Computed values

bare TiN(100), surface Ti atom (bonded to 5 N, and to C of the adsorbate; 0.1 Å below the adsorbate-free surface's top heavy atom; one of 2 alike) beside intact adsorbed AlMe3, coverage 0.86 per nm²
functional: r²SCAN+rVV10
shortest bond length Ti-N: 2.06 Å
longest bond length Ti-N: 2.19 Å
bond length Ti-C (to the adsorbate): 2.62 Å